Computed values

PET-OMat-S (machine-learned potential) predicts that Sc$_{2}$IrCrO$_{8}$ (Cmmm, orthorhombic) has a min. optical phonon freq. at Γ (imag. as negative) of 144.3 cm⁻¹.
DFT (PBEsol) predicts that Ca$_{4}$Ni$_{4}$Cd (C2/m, monoclinic) has a min. optical phonon freq. at Γ (imag. as negative) of 75.18 cm⁻¹.
MACE-MPA-0 (machine-learned potential) gives V$_{5}$MnNi$_{4}$ (P4/mmm, tetragonal) a min. optical phonon freq. at Γ (imag. as negative) of 28.82 cm⁻¹.
MACE-MPA-0 (machine-learned potential) gives NbMoPtNi (Pmmm, orthorhombic) a min. optical phonon freq. at Γ (imag. as negative) of 101.9 cm⁻¹.
DFT (r2SCAN) predicts that La$_{2}$SiO$_{5}$ (C2/c, monoclinic) ((001)-plane biaxial strain: +1.5%) has a min. optical phonon freq. at Γ (imag. as negative) of 50.49 cm⁻¹, an average high-frequency dielectric constant of 3.331 and a n$_{∞}$ (orientational average) of 1.825. When unstrained La2SiO5 (P21/c) is measured, the refractive index is 1.855 (at 589 nm, middle principal value).
SevenNet-l3i5 (machine-learned potential) gives K$_{2}$SF$_{2}$Cl$_{4}$ (I4/mmm, tetragonal) a min. optical phonon freq. at Γ (imag. as negative) of -144.7 cm⁻¹.
PET-OMat-S (machine-learned potential) predicts that GaGeP (P3m1, trigonal) has a min. optical phonon freq. at Γ (imag. as negative) of 61.75 cm⁻¹.
SevenNet-0 (machine-learned potential) predicts that Ba5As2OSe (P4/mmm) has a min. optical phonon freq. at Γ (imag. as negative) of -96.06 cm⁻¹.
SevenNet-0 (machine-learned potential) gives PbZnSbF (P4/nmm, tetragonal) a min. optical phonon freq. at Γ (imag. as negative) of 20.40 cm⁻¹.
MACE-MPA-0 (machine-learned potential) gives ordered Zn$_{0.5}$Cd$_{0.5}$S$_{0.75}$Se$_{0.25}$ (Pmm2, orthorhombic) a min. optical phonon freq. at Γ (imag. as negative) of 50.44 cm⁻¹.
PET-OMat-S (machine-learned potential) gives ScPd$_{5}$Al$_{4}$ (P4/mmm, tetragonal) a min. optical phonon freq. at Γ (imag. as negative) of 55.46 cm⁻¹.
PET-OMat-S (machine-learned potential) gives Ru4AgPt3Al8 (I4/mmm) a min. optical phonon freq. at Γ (imag. as negative) of 90.25 cm⁻¹.